DFT results

trigonal AlGa₂In₃N₆ (space group P3m1); DFT-r2SCAN; transverse speed of sound in a polycrystal 3.471 km/s; elastic Debye temperature 487.5 K
rhombohedral ZrRu₂CaO₆ (space group R32), at 5 gigapascals; DFT-r2SCAN; net moment 0.20 μB per atom
cubic MoPbO₃, at 6 gigapascals; DFT (LDA); density of states within about 0.2 eV of the Fermi level 0.386 states/eV per atom
monoclinic Ge₅SSeTe₃ (space group Cm), under uniaxial strain of +3% in the [010] direction, other dimensions fixed; PET-OMat-S (machine-learned potential); energy relative to the unstrained cell 5.051 meV/atom; uniaxial stress, positive in tension 2.022 GPa
cubic RuCs₂Cl₆ (space group Fm3̄m), ε_[001] = -0.75%, uniaxial; DFT-PBEsol; volume 28.5 Å³ per atom
Na2SnPbI6 (space group P4/m); DFT-PBEsol; calculated smallest direct gap 1.049 eV
rhombohedral Al₂ZnP₂I₂ (space group R3m); rVV10; density of states within about 0.4 eV of the Fermi level 0.340 states/eV per atom
tetragonal Pd₃YGe (space group P4mm); DFT-PBE; density of states within about 0.2 eV of the Fermi level 0.563 states/eV per atom; shear modulus (Hill average) 37.47 GPa; Young's modulus (Hill average) 99.59 GPa; elastic constant C11 140.7 GPa; elastic constant C12 60.83 GPa; elastic constant C13 79.08 GPa
2H-SiC (space group P6₃mc), from an initial WZ structure; GFN1-xTB (tight binding); energy relative to the R3m structure 21.92 meV/atom
monoclinic MoP₂ (space group C2/m), +1.12% shear, axes [010] and [001]; MACE-MPA-0 (machine-learned potential); energy relative to the unstrained cell 0.567 meV/atom; shear stress 1.096 GPa
CsCl-type CuZr; DFT-PBE; density of states within about 0.2 eV of the Fermi level 1.413 states/eV per atom; mean Fermi velocity 2.917 10⁵ m/s
triclinic KS₂VO₇ (space group P1); PBE+U; energy of formation -2.11 eV per atom